Calculated properties

layered hexagonal phase of GaN with a dysprosium cation fraction of 33.3%, constrained to stay flat, zero stress, one Ga32Dy16N48 special quasirandom structure (SQS) | DFT-PBEsol (remark: the same calculation in HSE06 missed its lab check; 4f levels left out) | theoretical energy gap (counting any defect levels) 1.05 eV
methylated amorphous SiO2 (a model of SiOCH), with 2.8 Si-CH3 and 1.4 OH per nm², tetrakis(dimethylamido)hafnium adsorbed on a full inhibitor layer of bis(dimethylamino)dimethylsilane (bound by SiMe2(NMe2)2 + H* → SiC4H12N* + C2H7N; 0.7 per nm²), 1.45 nm² cell | rev-vdW-DF2//r2SCAN+rVV10 (remark: not checked against measurements; one patch of a glass that a learned potential made; the slab may have a lower form) | ΔE_ads for the molecularly adsorbed state (negative = stable) -0.72 eV
the gas-phase reaction SiCl3(CH2CH2CH3) + SiF(OSiH3)3 → SiFCl2(CH2CH2CH3) + SiCl(OSiH3)3, second reactant: a molecular model of a fluoride; surface modeled: silica | PBE0-D3(BJ)//ωB97X-D3(BJ) (remark: not checked against measurements) | enthalpy of the singlet transition state relative to the separated reactants at 298 K 161.4 kJ/mol
C-substituted θ-CuAl2(001) (Al-terminated, one Al → C, site depth 4.7 Å), C does not stay on-site when relaxed | r2SCAN+rVV10 on rescaled rev-vdW-DF2 geometries (remark: the same calculation in rev-vdW-DF2 missed its lab check on pure metals) | formation energy of substitutional C at the Al site with respect to CH4(g) − 2 H2(g) and Al(s) 3.76 eV
wurtzite beryllium monoxide, Ni_Be | DFT-r2SCAN | Ni site-projected magnetic moment inside the PAW augmentation sphere, defect charge +1 1.96 Bohr magnetons | Ni site-projected magnetic moment inside the PAW augmentation sphere, defect charge 0 1.65 Bohr magnetons | Ni site-projected magnetic moment inside the PAW augmentation sphere, defect charge -1 0.93 Bohr magnetons
the Σ11 (441)/(-2-25)[1-10] asymmetric tilt grain boundary in fcc Ag | DFT-r2SCAN (remark: this method missed its lab check; a lower structure may exist; may depend on the cell's size) | grain boundary energy 0.424 J/m^2 | excess volume per unit area 0.21 angstrom
beta-Si3N4 (P63/m), Si on N's site, in its lowest form at each charge | DFT-r2SCAN (remark: its two charges lie on unlike sites or axes; not checked against measurements) | transition level (-/+) above Ev 2.57 eV | d(ET − EV)/dp, +1/-1 level -11 meV/GPa | pressure coefficient of the depth of the (+1/-1) charge transition level below the conduction band edge 25 meV/GPa
4H-carborundum (P6_3mc), Mg_Si–H_i center, 4H host, S = 1/2 center on the quasi-cubic silicon lattice site, net charge 0, near-C1 geometry | DD-PBE0 on HSE06 geometries | summed spin population Σρ(C) 0.91 electrons | summed spin population Σρ(H) 0.00 electrons | summed spin population Σρ(Mg) 0.05 electrons | summed spin population Σρ(Si) 0.04 electrons
ion-pair production in the gas phase (e + Si(O)HBr → SiOBr⁺ + H⁻ + e) | r2SCAN-D4//ωB97X-D3(BJ) (remark: not checked against measurements) | thermochemical threshold at 0 K 11.79 eV
bare TiN(100) surface, reaction Mo(cht)(CO)3 → C10H7MoO3* + H* (by C-H scission, on the surface's metal atoms; Mo(cht)(CO)3 = tricarbonyl(cycloheptatriene)molybdenum) at a full inhibitor layer of acetic acid (bound by AcOH → C2H3O2* + ½ H2; 5.6 per nm²), less one molecule per cell,, in-plane cell area 1.78 nm² | r2SCAN+rVV10 | length of the reacting C–H bond in the transition-state structure 1.75 angstrom | length of the reacting H–Ti bond in the transition-state structure 1.73 angstrom | length of the reacting C–Ti bond in the transition-state structure 2.32 angstrom
the reaction IrH(PF3)4(g) + Al(CH3)3(g) → IrAl(s) + 4 PF3(g) + C2H6(g) + CH4(g) | optB88-vdW//rev-vdW-DF2 (remark: this method missed its lab check, putting depositions too far uphill) | ΔEel for the reaction -1.03 eV | ΔrG at 200 °C, pi = 1 bar for every gas -3.68 eV | ΔrG at 300 °C, pi = 1 bar for every gas -4.21 eV | ΔrG at 400 °C, pi = 1 bar for every gas -4.72 eV
bare (100) face of W, one impact of a neutral 8 eV He atom, 0° off-normal, 0 K slab, initial line of flight 1.81 and 1.89 Å from two W atoms of the top layer, depth z positive into the slab from the outermost host atom | r2SCAN molecular dynamics (remark: one trajectory, not a mean) | potential energy change at 0.7 fs 0.06 eV | potential energy change at 4 fs 0.19 eV | potential energy change at 7.4 fs 0.51 eV | potential energy change at 10.8 fs 1.20 eV | potential energy change at 14.6 fs 2.72 eV | potential energy change at 19.1 fs 4.77 eV